{"formula": "CsCrSO6", "sg": "P312, no. 149", "case": "magnetic configuration: parallel", "xc": "LDA", "average volume per atom [Å^3/atom]": 13.8}
{"formula": "V5Ni", "sg": "P63/mmc, no. 194", "xc": "r2SCAN", "average volume per atom [Å^3/atom]": 13.1}
{"formula": "Ga6AlInAs7Sb", "sg": "Cm, no. 8", "case": "uniaxial strain ε = -1% along [001]", "xc": "GFN1-xTB (tight binding)", "average volume per atom [Å^3/atom]": 24.2}
{"formula": "K2TlPO4", "sg": "Imm2", "case": "+0.75% biaxial strain in the (001) plane", "xc": "r2SCAN", "average volume per atom [Å^3/atom]": 17.4}